Crystal & Symmetry & System & measured & Functional & Remark & Surface energy per unit area [J/m2] \\
\hline
CaHfSi$_2$(010) surface & Amm2 & 8.0 Å film & - & MACE-MPA-0 (machine-learned potential) & - & 1.36 \\
ordered W$_{0.75}$Mo$_{0.25}$Si$_2$(010) surface & Cmmm & 7.9 Å film & - & r2SCAN meta-GGA & doubtful: it includes the strain energy of another functional's geometry & 2.53 \\
Ti4NbN5 & I4/m & (100) surface, 13.5 Å film & - & DFT (PBE) & - & 1.68 \\
β-NaAlO$_2$(010) surface & - & 10.6 Å film & - & SCAN & doubtful: it includes the strain energy of another functional's geometry & 1.58 \\
SnSi$_2$CGe$_2$(100) surface & Imm2 & 7.5 Å film & - & r2SCAN+rVV10 & doubtful: it includes the strain energy of another functional's geometry & 1.44 \\
Mg$_2$ZnO$_3$(10$\bar{1}$0) surface & P$\bar{3}$m1 & 10.4 Å film & - & DFT (PBE) & doubtful: it includes the strain energy of another functional's geometry & 2.84 \\
eta-AuSn4 & Ccce & (001) surface, 13.3 Å film & - & DFT (PBEsol) & doubtful: it includes the strain energy of another functional's geometry & 0.62 \\
rock-salt TiN & Fm-3m & (001) surface, 12.6 Å film & - & DFT (PBE) & doubtful: it includes the strain energy of another functional's geometry & 1.16 \\
ordered Sn$_{0.5}$Si$_{0.5}$O$_2$(100) surface & P$\bar{4}$2$_1$m & 6.8 Å film & - & DFT (PBE) & - & 0.76 \\
ordered In$_{0.5}$Ga$_{0.5}$Sb(11$\bar{2}$0) surface & P3m1 & 6.7 Å film & - & DFT (PBEsol) & - & 0.43 \\
Ba$_2$OS(11$\bar{2}$0) surface & P3m1 & 9.2 Å film & - & DFT-LDA & doubtful: it includes the strain energy of another functional's geometry & 0.26 \\
La$_2$IrAgSb$_2$(11$\bar{2}$0) surface & R3m & 9.5 Å film & - & DFT (PBEsol) & doubtful: it includes the strain energy of another functional's geometry & 0.97 \\
Al2O3 & R3m & (11-20) surface, 7.5 Å film & Al2O3 (phase not stated): mean surface energy 0.905 J/m² (face) & DFT-LDA & doubtful: it includes the strain energy of another functional's geometry & 1.96 \\
hcp Hf(10$\bar{1}$0) surface & P6$_3$/mmc & 8.3 Å film & - & r2SCAN meta-GGA & doubtful: it includes the strain energy of another functional's geometry & 2.08 \\
Y$_3$Si$_2$I(11$\bar{2}$0) surface & P$\bar{3}$m1 & 8.3 Å film & - & PET-OMat-S (machine-learned potential) & - & 0.97 \\
CaZrGa$_2$Pb$_2$(010) surface & Amm2 & 6.5 Å film & - & DFT (PBE) & - & 0.75 \\
TaMoCN & P3m1 & (11-20) surface, 5.9 Å film & - & SevenNet-l3i5 (machine-learned potential) & - & 1.57 \\
half-Heusler ScPdSb(110) surface & - & 8.9 Å film & - & DFT (PBEsol) & - & 1.40 \\
MoAlSi(0001) surface & P3$_2$12 & 8.8 Å film & - & PET-MAD-S 1.6 (machine-learned potential) & - & 2.33 \\
ordered Ba$_{0.5}$Sr$_{0.5}$F$_2$(11$\bar{2}$0) surface & R$\bar{3}$m & 6.5 Å film & - & DFT (PBEsol) & - & 0.65 \\
WTiO$_4$(001) surface & P2$_1$/c & 4.9 Å film & - & PET-OMat-S (machine-learned potential) & - & 1.38 \\
Ga2NAs & C2/m & (110) surface, 3.4 Å film & - & PET-MAD-S 1.6 (machine-learned potential) & - & 0.64 \\
double perovskite Ba$_2$YNbO$_6$(110) surface & - & 8.9 Å film & - & SevenNet-0+D3(BJ) (machine-learned potential) & - & 1.44 \\
Ti$_2$VCN$_2$(010) surface & Immm & 4.2 Å film & - & DFT-LDA & doubtful: it includes the strain energy of another functional's geometry & 1.97 \\